According to DFT (r2SCAN), Fe on Ga's site at the perfect basal screw dislocation in GaN [P63mc] (Burgers vector 1/3⟨11-20⟩, line along ⟨11-20⟩, core structure: shuffle set, in the middle of a six-membered ring, one defect per 12.7 Å of line) has a nearest-neighbor distance of Fe in bulk, q = 0 of 1.97 Å, a Löwdin charge of Fe in the bulk, charge state 0 of 1.57 e, a Hirshfeld μ(Fe), bulk site, charge state 0 of 3.91 Bohr magnetons and a bulk defect relaxation volume (q = 0) of 0.9 Å^3.